Computed values

crystal & system & theory & remark & result \\
\hline
shorted PbZr$_{0.5}$Ti$_{0.5}$O$_3$-based FeCAP (P4mm phase, (001) orientation) with V(001) electrodes & 16 cation planes thick, ending in (Zr,Ti)O2 below and PbO above, ordered alloy, bcc V strained to fit the film, single domain, polarized away from the top interface & r²SCAN+rVV10 & not checked against measurements; the electrode is strained by up to 5.3%; an interface reacted; carriers spilled into the film in r2SCAN+rVV10, so barriers and fields reflect a pinned band edge, not the interface & through-thickness electric field in the film (positive along P, negative against it) -5.0 MV/cm \\
amorphous oxide of In and Ga in the atomic ratio 1:2 & Ga atom (bonded to 4 O at 1.82 to 1.91 Å) (the lower in coupling of 2 such), defect-free, quenched sample 3 & r2SCAN & such values missed their lab check; a learned potential made the glass & ⁷¹Ga NMR quadrupolar coupling parameter C_Q -14.4 MHz; electric-field-gradient (EFG) asymmetry η 0.88 \\
CHOH adsorbed on Rh(111) precovered with 1.9 (Cp) per nm² & 1.57 nm² cell & RPBE//rev-vdW-DF2 & the same calculation in rev-vdW-DF2 missed its lab check on clean surfaces; the clean surface's cell may differ in width & ΔE$_{ads}$ relative to the clean surface (positive = weaker adsorption) 0.12 eV \\
reactant complex of the gas-phase protolysis W((CH3)3CN)2(N(CH3)2)2 + CH3OH → W((CH3)3CN)2(N(CH3)2)(CH3O) + HN(CH3)2 & singlet & ωB97X-D3(BJ) & - & H–N distance (bond formed in the reaction) 2.04 Å; H-N MBO (bond formed on reaction) 0.04 \\